First-principles data

Calculations on Br3 Fr2 I2 Na3 in C2/m, no. 12 with DFT-PBEsol yield a static dielectric constant κ of 6.9.
Calculations on C4 Mg1 N4 S4 Zn1 in I4̄, no. 82 with DFT-PBEsol yield a static dielectric constant κ of 4.0.
Calculations on I4 K2 Se1 in I4/mmm, no. 139 ([001]–[110] shear strain: +1.12%) with DFT-PBEsol yield a static dielectric constant κ of 8.7.
With DFT (r2SCAN), we obtain for SrCaAl2Si2O8F2 in C2 (-1.5% biaxial strain in the (010) plane) a static dielectric constant κ of 8.8.
Calculations on Li2SiS3 in Cmc21 with DFT (r2SCAN) yield a static dielectric constant κ of 6.7.
Calculations on ZnSiN₂ (zinc silicon nitride) in R3m, no. 160 with DFT (r2SCAN) (remark: doubtful) yield a static dielectric constant κ of 9.9.
With DFT-PBEsol, we obtain for K2 Pb1 S3 Se1 Th1 in Pm, no. 6 a static dielectric constant κ of 17.1.
Calculations on Br2 H4 Mg1 O2 in C2/m, no. 12 (in the MgH₄O₂I₂ lattice) with DFT-PBEsol yield a static dielectric constant κ of 7.6.